DFT results

In$_{4}$Al$_{4}$N$_{2}$As$_{3}$P$_{3}$ (space group Cm) was studied in AM05 (remark: doubtful: it includes the strain energy of another functional's geometry), where its ΔH$_{mix}$ relative to In$_{2}$Al$_{2}$NAs$_{3}$ (Amm2) and In$_{2}$Al$_{2}$NP$_{3}$ (Amm2) equals 6.479 meV atom⁻¹.